Co segregated at the fcc Cu Σ5 (210)[001] symmetric tilt GB, substituted for Cu, areal solute concentration 1.17 atoms/nm² | r²SCAN (remark: the solute's site lies off the boundary plane) | shortest Co-Cu contact: 2.46 Å | Bader charge of the Co solute: 0.24 e | segregation-induced normal expansion of the grain boundary, relative to the undecorated boundary: 0.00 Å | magnetic moment of the Co solute: 1.89 μB